Computed values

PBEsol ΔSCF on r²SCAN+rVV10 geometries gives a Mo atom (in ClMoO2; bonded to 2 O and Cl, and to 2 O of the surface) of reacted MoO2Cl2 (split into ClMoO2 (on O and Zn) and Cl (on Zn)) on clean wurtzite ZnO(10-10) (coverage 0.75 × 10¹⁴ cm⁻²) (remark: not checked against measurements; other products may be lower; less sure, as electrons probably drifted into a level that the hole pulls down; less sure for a transition metal in a compound) an E_B(Mo 3d5/2) − E_B(Mo 3d5/2, Mo bonded to 2 O and 2 Cl in MoO2Cl2 gas) of -2.46 eV.

r²SCAN+rVV10 predicts that a short-circuited TiN(111)/Hf0.5Zr0.5O2(001)/TiN(111) capacitor with a polar Pca2_1 film and Ti-terminated electrodes (8 cation planes thick, ordered alloy, rock-salt TiN strained to fit the film, abrupt single-domain model, polarization counted from cubic fluorite, polarized from bottom to top, with one O vacancy in the outermost layer at the top interface, one per 79 Å², neutral cell, planes counted from the interface that the polarization points away from) (remark: not checked against measurements; the film became distorted at an interface) has a local density of states at the Fermi energy in cation plane 7 of 0.12 per eV per cation.

PBEsol on HSE06 geometries gives the Ti_Al-Zr_Al complex in wurtzite aluminum nitride (charge -1, spin 1/2, about Cs symmetry, nucleus: N with 3 Al at 1.87 to 1.89 Å, 1 Ti at 2.09 Å and 1 Zr at 2.59 Å, 2.59 Å from the atom with the most spin) (remark: the ground state is unsure) a ¹⁴N isotropic hyperfine coupling constant of -1.54 MHz, a dipolar hyperfine coupling T of ¹⁴N (A∥ = A_iso + 2T) of 1.50 MHz and a spin density integrated over the atom's Voronoi cell of 0.042 electrons.

HSE06-D3(BJ)//r²SCAN+rVV10 gives the reaction O-H* + O-HfCl3* → (O)2HfCl2* + HCl (later ligand exchange; following O-H* + HfCl4 → O-HfCl3* + HCl; the grafted Hf is bonded to two O and one OH of the surface) on a-Ta2O5 with 4.7 OH/nm² (A = 1.27 nm² per surface cell) (remark: r2SCAN+rVV10 missed its lab check on barriers; may be largely strain; one patch of a glass that a learned potential made) a ΔE‡ of 1.01 eV, a reverse activation energy from an intermediate of 0.23 eV and an E_a,overall incl. desorption (largest energy increase from any state to a later one) of 1.13 eV.

r2SCAN predicts that an In atom (bonded to 6 O; 2.52 Å from the defect) at an O vacancy with one H 2.2 Å away (charge -1; as H on metal; the missing O was bonded to 2 In and 2 Ga; the metals nearest to the vacant site are In at 1.5 Å, Zn at 1.7 Å, In at 2.3 Å, Ga at 2.8 Å and Ga at 3.7 Å) in a-InGaZnO (In:Ga:Zn = 4:2:3) (remark: not checked against measurements; a learned potential made the glass; metals trap two of the electrons, and in HSE06 such forms are almost never as stable as charge +1; without the cell's charged background, about 0.2 eV higher per unit of positive charge; with the core hole its sign may differ) has a ΔE_B(In 1s, initial state) with respect to the pristine-film In average of -0.05 eV and a defect-induced initial-state shift in the In 1s binding energy of the same atom of 0.10 eV.

HSE06 on r²SCAN geometries gives a Zn atom (bonded to 4 O; 2.43 Å from the defect) at interstitial H (charge +1; as a hydroxyl; nearest metals Zn at 2.4 Å, In at 2.5 Å, Zn at 2.5 Å, In at 2.6 Å and Zn at 2.7 Å) in a-InGaZnO (In:Ga:Zn = 1:1:4) (remark: such values missed their lab check; a learned potential made the glass; includes a lasting rearrangement of the glass) a ⁶⁷Zn NMR quadrupolar coupling parameter C_Q of 22.8 MHz.

r2SCAN gives an additional bismuth atom in the amorphous La2O3 matrix (q = -1, midgap Fermi level, mean over the most stable site in each supercell) (remark: not checked against measurements; a learned potential made the glass; the glass settled further in some cells) a dissolution energy relative to bulk Bi of 0.80 eV and a solution energy relative to a free bismuth atom of -1.48 eV.

HSE06 gives a Si_i center in monoclinic ScAl7N8 (Cm) (ordered alloy) (remark: a lower state may be missing; the host's gap may be too narrow; this method missed its lab check) a (+2/0) transition level above the valence band of 3.70 eV and a (+2/0) transition level below the conduction band of 1.65 eV.

B2GP-PLYP-D3(BJ)//ωB97X-D3(BJ) predicts that the gas-phase dissociative ionization e⁻ + Cu(nacnac)(C2H4) → Cu(nacnac)⁺ + C2H4 + 2 e⁻ (nacnac: N,N'-dimethyl-2,4-pentanediiminato) (remark: not checked against measurements; spin-contaminated) has a 0 K thermochemical threshold energy of 8.35 eV.

transition-state theory on PBEsol with r²SCAN+rVV10's prefactor predicts that a single Ti adatom on 1.5% biaxially tensile-strained Au(111) (remark: not checked against measurements; only a scale, as the barrier is under 3 kT) has an adatom hop rate per path along the easy diffusion direction at 250 °C of 3.2e+11 s⁻¹ and an adatom hop rate per path along the easy diffusion direction at 400 °C of 5.4e+11 s⁻¹.

r²SCAN+rVV10 with HSE06 band edges + a polaron self-interaction correction gives a Re_Cd center in zinc-blende cadmium telluride (remark: such peaks were too low in GaN) a photoluminescence peak energy for radiative recombination of a valence-band hole with the defect in charge state 0 of 1.03 eV.

DD-PBE0 on HSE06 geometries predicts that a Co_Mg center in rock-salt magnesium oxide (charge -1, spin 1, about Oh symmetry, nucleus: O with 5 Mg at 2.01 to 2.08 Å and 1 Co at 2.21 Å, 2.21 Å from the atom with the most spin, mean of 6 alike) has a ¹⁷O isotropic hyperfine coupling constant of -14.7 MHz, an axial component of the ¹⁷O hyperfine tensor, (A∥ − A_iso)/2 of -2.47 MHz, a ¹⁷O quadrupole coupling constant of -0.44 MHz and a spin density integrated over the atom's Voronoi cell of 0.015 electrons.

PW6B95-D3(BJ)//ωB97X-D3(BJ) predicts that the homogeneous gas reaction in which Al(CH3)2Cl and SiCl(CH3)3 swap ligands to yield Al(CH3)Cl2 and Si(CH3)4 (remark: not checked against measurements) has an enthalpy barrier at 298 K with respect to the free reactants on the singlet potential energy surface of 72.6 kJ mol⁻¹.

binary-encounter-Bethe (BEB) theory on G0W0 levels//ωB97X-D3(BJ) predicts that gaseous Zr(OMe)3(OSiMe3) (name: trimethoxo(trimethylsiloxo)zirconium) (remark: not checked against measurements) has a 10 eV total electron ionisation (EI) cross-section of 0.00132 Å², a 12 eV total electron ionisation (EI) cross-section of 1.17 Å², a 15 eV total electron ionisation (EI) cross-section of 4.33 Å², a 20 eV total electron ionisation (EI) cross-section of 12.0 Å², a 30 eV total electron ionisation (EI) cross-section of 22.8 Å² and a 50 eV total electron ionisation (EI) cross-section of 31.9 Å².

r²SCAN with semicore states predicts that an O atom (bonded to 1 In, 2 Ga and 1 Zn at 1.92 to 2.44 Å) in amorphous In-Ga-Zn oxide (In:Ga:Zn = 1:4:1) (defect-free, quenched sample 7) (remark: such values missed their lab check; a learned potential made the glass; the sign means little, as η is near 1) has a ¹⁷O quadrupolar coupling constant C_Q of -2.82 MHz.

transition-state theory on rev-vdW-DF2//r²SCAN+rVV10 gives the reaction GeH3SiH3(g) + H* → GeH3* + SiH4(g) (exchange with a surface group; the molecule's Ge atom gives one of its own H atoms to the leaving group, and takes the surface's) at a surface Si atom on H-covered Si(001)-2×1 (2.36 nm² cell) (remark: not checked against measurements) a log10 k for the surface reaction of the adsorbed reactant (k in s⁻¹, 800 °C) of 6.5 and a log10 k for the surface reaction of the adsorbed reactant (k in s⁻¹, 1000 °C) of 7.5.

r²SCAN+rVV10 on rev-vdW-DF2 geometries gives an ordered monolayer of the carboxylic acid C19H38O2 (R-COOH → RCOO* + ½ H2, R = octadecyl) on bare CoSi2(111), ending in a Si-Co-Si trilayer (remark: not checked against measurements; a small difference, which magnifies errors) a ΔE per added molecule (3.28 → 4.10 molecules/nm², ΔE < 0 favorable) of -4.1 eV and a ΔE per added molecule (4.10 → 5.47 molecules/nm², ΔE < 0 favorable) of 2.1 eV.

HSE06 on r²SCAN geometries predicts that Ni interstitial at the Ga core of the perfect 60° dislocation in cubic gallium phosphide (GaP) (F-43m) (Burgers vector 1/2⟨110⟩, line along ⟨110⟩, glide plane (111), core structure: glide set, with a 5/7 ring and a single period, one defect per 15.4 Å of line) (remark: the same calculation in r2SCAN missed its lab check in Si) has a defect–dislocation interaction energy at defect charge q = 0, with attraction counted as positive of 0.67 eV.

transition-state theory on RPBE//r²SCAN+rVV10 gives the ligand transfer F* + TiBr4 → Br* + TiFBr3, which hands Br to a top Si atom (originally bonded to 3 O and 1 F) on (101) surface of α-cristobalite SiO2 with 4.9 F/nm² (surface area of 1.63 nm² per cell) (remark: r2SCAN+rVV10 missed its lab check on barriers) a log10(rate/s⁻¹) per free site, from the gas at 1 Torr and 150 °C of -23.3, a log10(rate/s⁻¹) per free site, from the gas at 1 Torr and 250 °C of -18.8 and a log10(rate/s⁻¹) per free site, from the gas at 1 Torr and 350 °C of -15.8.

RPBE//r²SCAN+rVV10 gives the removal of one surface atom as H2O(g) on (1-102) surface of α-Al2O3 with 12.3 HF per nm² adsorbed on the clean surface (surface area of 1.22 nm² per cell) (remark: not checked against measurements; a rebuilt layer, which a real surface needn't reach; an upper bound) an energy of removal at the most favourable site found, using surface ligands where any are needed of 0.43 eV.

LDA predicts that tetragonal (P42/nmc) HfO2 with La on 6.25% of the cation sites and Nb on 6.25% of the cation sites (clamped to the polar phase's (001) plane at -2% biaxial strain, in its own lowest orientation, one quasi-random Hf28La2Nb2O64 cell) (remark: the same calculation in r2SCAN+rVV10 missed its lab check; the tetragonal cell is distorted, and is tetragonal only on average) has a ΔE relative to the polar Pca2_1 film of 17.6 meV per formula unit.

HSE06 on r²SCAN geometries predicts that an In atom (bonded to 4 O; 3.17 Å from the defect) at an O vacancy with one H 3.1 Å away (charge -1; as H on metal; the missing O was bonded to 1 In, 2 Ga and 1 Zn; the metals nearest to the vacant site are Zn at 1.6 Å, In at 2.0 Å, Ga at 2.3 Å, In at 3.2 Å and Ga at 3.4 Å) in reduced-density amorphous InGaZnO4 (ρ = 5.24 g cm⁻³) (remark: such values missed their lab check, which had only other elements; a learned potential made the glass; it may ionize in a larger cell; metals trap two of the electrons, and in HSE06 such forms are almost never as stable as charge +1) has a ¹¹⁵In quadrupole coupling C_Q (eQV_zz/h) of 259 MHz.

r2SCAN gives Zr diffusion along the coincident-site Cu(111)/TaN(0001) heterointerface (Ta-terminated, WC-type TaN) (commensurate 4:3 interface supercell, rotated 30°, TaN strained -0.6%/-0.6%) (remark: this method missed its lab check; an idealized interface) a ΔE for moving the solute from its most stable bulk Cu site to the segregation site (negative = downhill) of -0.26 eV.

transition-state theory with Eckart tunneling on PW6B95-D3(BJ)//ωB97X-D3(BJ) predicts that the gas-phase reaction TaCl5 + PH3 → Ta(PH2)Cl4 + HCl (remark: the same calculation in ωB97M-V missed its lab check on rates) has a log10 rate constant (cm3 molecule-1 s-1, 100 °C, high-P limit) of -26.2, a log10 rate constant (cm3 molecule-1 s-1, 200 °C, high-P limit) of -23.5, a log10 rate constant (cm3 molecule-1 s-1, 300 °C, high-P limit) of -21.6 and a log10 rate constant (cm3 molecule-1 s-1, 400 °C, high-P limit) of -20.3.

HSE06 ΔSCF on r²SCAN geometries gives the O atom (of those within 4 Å) whose 1s level changes most at an O vacancy holding one H (charge +1) in amorphous Ga-Zn mixed oxide with a molar Ga-to-Zn ratio of 2:1 (remark: not checked against measurements; a learned potential made the glass; without the cell's charged background, about 0.2 eV higher per unit of positive charge; some sites include a lasting rearrangement of the glass) an O 1s core-level binding energy shift relative to the O average in the defect-free film, averaged over the 4 sites bonded to 1 Ga and 2 Zn of -0.23 eV.

optB88-vdW//rev-vdW-DF2 predicts that the elementary step CH3CH(CH3)NH* → CH3CH(CH3)N* + H* on the Al/Cu-terminated θ-CuAl2(101) surface (remark: not checked against measurements) has a ΔE of reaction with adsorbates at infinite separation of -0.07 eV.

ωB97M-V//r²SCAN+rVV10 gives the reaction In(acnac)* + 2 F* → In vacancy + InF2(acnac)(g) (acnac = 4-iminopent-2-en-2-olate) at a top In atom (originally bonded to 6 F) on InF3(01-12) (1.17 nm² cell) (remark: not checked against measurements) an etch product desorption energy of 4.41 eV.

r²SCAN+rVV10 predicts that hexagonal tungsten disulfide (WS2) (P63/mmc) (2H, relaxed (pure) shear in the (0001)[2-1-10] system) has a shear modulus G at small strain of 16.7 GPa.

LAK ΔSCF on r²SCAN geometries gives an added Si atom (bonded to 2 O at 1.66 to 1.78 Å and 2 Ti at 2.50 to 2.54 Å; 2.0 Å into the orthorhombic Hf0.5Zr0.5O2 from the electrode's outer plane that the polarization points towards) at Si on Hf's site (2.0 Å into the orthorhombic Hf0.5Zr0.5O2 from the electrode's outer plane that the polarization points towards) in a stack of orthorhombic Hf0.5Zr0.5O2 between TiN(111) electrodes with 5.6 more O per nm² (remark: atoms' shifts narrowly missed their lab check; one small model of the interface; the oxide has a head-to-head domain wall; includes a wider rearrangement of the stack; atoms move off their sites; the oxide's binding energies are probably too high) a Si 2p XPS peak position in binding energy (E_F = 0, calibrated to one measured peak) of 100.18 eV.

r²SCAN+rVV10 gives the 7-cation-layer free-standing (100) slab of NaCl-type MgO (Fm-3m) (3×3 cell with bare faces: 1 Sr substituted for Mg, 79 Å² cell, dopant layer = 2nd cation layer from the surface) (remark: this method missed its lab check) a segregation energy relative to the film centre, negative if favourable of -0.143 eV per Sr.

LAK on r²SCAN geometries gives an O atom (bonded to 3 Ga; 3.97 Å from the defect) (the lower in coupling of 2 such) at an O vacancy holding one H (charge -1; as H on metal; the missing O was bonded to 3 Ga; nearest metals Ga at 1.7 Å, Ga at 1.9 Å, Ga at 2.1 Å, Ga at 3.1 Å and Ga at 3.3 Å) in amorphous Ga2O3 (remark: such values missed their lab check; a learned potential made the glass; metals trap two of the electrons; includes a lasting rearrangement of the glass) a ¹⁷O quadrupolar coupling constant C_Q of 5.02 MHz.

all-electron r²SCAN ΔSCF on r²SCAN+rVV10 geometries predicts that a C atom (bonded to H and 2 C; the highest in binding energy of 3 such; one of 2 alike) of gaseous phenol (single molecule in vacuum) has a XPS chemical shift of C 1s vs. C bonded to 4 H in CH4(g) of -0.52 eV.